Task: estimate the RPBE-D3//r²SCAN+rVV10 result for SiH3 adsorbed on hydroxylated monoclinic HfO2(-111), with 2.3 terminal OH and 2.3 bridging OH per nm² (coverage 0.76 per nm², intact) (remark: not checked against measurements).
Answer: adsorption energy, negative when adsorption is favourable -0.50 eV